DFT results

- bare Pt(111), surface Pt atom (bonded to 9 Pt, and to Si of the adsorbate; 0.1 Å above the adsorbate-free surface's top heavy atom; one of 2 alike) beside reacted SiH3(NiPr2) (split into C6H14NSi (on Pt) and 3 × H (on Pt)), coverage 0.94 per nm²: RPBE ΔSCF on r2SCAN+rVV10 geometries (remark: its lab check passed, but had no case like this; other products may be lower) binding energy of the Pt 4f7/2 photoemission line (zero at the Fermi level, calibrated using one measured line) 71.31 eV, platinum 4f7/2 core-electron binding energy shift (ΔCEBE) from the same level in the substrate 0.25 eV